Simulation summary

Within PBEsol on r2SCAN+rVV10 geometries, a shorted MFM capacitor with a Pca21 ZrO$_2$(001) ferroelectric layer and LaNiO$_3$(001) electrodes (NiO$_2$ termination) (8 cation planes thick, cubic perovskite LaNiO3 strained to fit the film, abrupt single-domain model, polarization counted from cubic fluorite) (remark: not checked against measurements; the electrode is strained by up to 5.7%; an electrode reconstructed; carriers spilled into the film in r2SCAN+rVV10, so barriers and fields reflect a pinned band edge, not the interface) is found to have an out-of-plane electric field in the film (negative if it opposes the polarization) of -1.3 MV/cm.

A Cu-on-Ti substitution in rutile (O$_2$Ti) (charge -2, spin 1/2, about C2h symmetry, nucleus: O with 2 Ti at 1.82 to 1.91 Å and 1 Cu at 2.10 Å, 2.1 Å from the atom with the most spin, mean of 2 alike) was studied in DFT-HSE06, where its isotropic ¹⁷O hyperfine coupling a equals -17.1 MHz, its axial ¹⁷O hyperfine coupling b (A∥ = a + 2b) equals -6.36 MHz, its quadrupole coupling eQVzz/h of ¹⁷O equals -1.61 MHz, its field-gradient asymmetry η equals 0.84, its net spin on the atom (in its Voronoi cell) equals 0.033 electrons and its net s spin on the atom (in its PAW sphere) equals 0.002 electrons.

Within PBE0-D3(BJ)/SMD//B3LYP-D4, the aqueous cleavage of the Si-N bond of Si(OH)3-NHSi(OH)3 (a cluster model of silicon nitride) by water (helped by H3PO4) (3 further explicit waters, etchant at 1 mol/L, associative path) (remark: this method missed its lab check; the change with temperature is unreliable; ωB97M-V's Si-N barriers are far below those from measured etch rates) is found to have a log10 of the Eyring rate per bond in s⁻¹ (80 °C, 1 mol/L of etchant) of 4.5 and a log10 of the Eyring rate per bond in s⁻¹ (160 °C, 1 mol/L of etchant) of 3.8.

Within transition-state theory on CCSD(T)//PBE0-D3(BJ), the gas-phase reaction AsH3 + HF → AsH2F + H2 (remark: not checked against measurements; the barrier from the reactants' complex may be much higher) is found to have a log10 of the rate per molecule in s⁻¹ under 100 Pa of the co-reactant (200 °C) of -22.9, a log10 of the rate per molecule in s⁻¹ under 100 Pa of the co-reactant (300 °C) of -18.2 and a log10 of the rate per molecule in s⁻¹ under 100 Pa of the co-reactant (400 °C) of -14.8.